BiSbSeTe₂ (No. 8); DFT (PBEsol); cell volume per atom: 30.8 A^3/atom
ZrTiSi₂ (No. 31); DFT (PBEsol); density of states N(E) averaged over approximately EF ± 0.4 eV: 0.364 states/eV per atom
Co₂NiSi₆ (No. 164), neutral cobalt interstitial (Coᵢ), 36-atom cell; DFT (PBE); density of states N(E) averaged over approximately EF ± 0.4 eV: 0.241 states/eV per atom
(100)-oriented GeSnO₄ surface (No. 65), 9.8 Å film; DFT (PBE); electron affinity (EA): 7.18 eV
Ge₃Si₃N₈ (No. 166); DFT (PBE); a-axis lattice constant: 5.694 Å; cell length c: 13.94 Å
LaThRu₆B₄ (No. 191); rev-vdW-DF2 (remark: doubtful: it includes the strain energy of another functional's geometry); ΔHf: -0.46 eV atom⁻¹
(110)-oriented zinc-blende AlSb surface, 4.4 Å film; DFT-LDA; electron affinity (EA): 3.87 eV; vs measured: electron affinity = 3.65 eV (single crystal, (110) face, photoelectric threshold minus gap)
LiAgCl₂ (No. 59); r2SCAN meta-GGA (remark: doubtful: it includes the strain energy of another functional's geometry); ΔHf: -1.33 eV atom⁻¹